Within hybrid DFT (HSE06), RhIr2 [P-3m1] is found to have a volume of 14 Å³/atom.
Within HISS, ZnCrF₆ [R3̄] (uniaxially strained by -1.2% along [0001]) is found to have a volume of 13 Å³/atom.